| Formula | System | Method | Remark | Q_Bader of Si (ground state) [e] | Atoms-in-molecules (AIM) charge on Si with the core vacancy present and its charge counted [e] |
|---|---|---|---|---|---|
| 4H-SiC (11-20), clean | surface Si atom (bonded to 3 C, and to Cl of the adsorbate; 0.1 Å below the adsorbate-free surface's top heavy atom) beside reacted SiMe3Cl (split into C2H6ClSi (on C and Si) and CH3 (on Si)), θ = 0.93 nm⁻² | r²SCAN on r²SCAN+rVV10 geometries | other products may be lower | 2.75 | 1.94 |